4H-SiC(1-100)/SiO2 interface structure, interstitial H (charge +1; 2.1 Å into the 4H-SiC from the interface; nearest its centre are H at 0.0 Å, C at 1.1 Å and Si at 1.7 Å) in a stack by PBEsol on HSE06 geometries (remark: atoms' shifts narrowly missed their lab check; one small model of the interface) -> initial-state C 1s binding-energy shift caused by the defect (one atom 2.8 Å from the defect's centre) 1.11 eV, initial-state C 1s binding-energy shift caused by the defect (one atom 2.9 Å from the defect's centre) 0.51 eV, initial-state Si 2p binding-energy shift caused by the defect (one atom 2.9 Å from the defect's centre) 0.66 eV, initial-state Si 2p binding-energy shift caused by the defect (one atom 3.0 Å from the defect's centre) 0.62 eV, initial-state C 1s binding-energy shift caused by the defect (one atom 3.0 Å from the defect's centre) 0.54 eV, initial-state C 1s binding-energy shift caused by the defect (one atom 3.1 Å from the defect's centre) 0.58 eV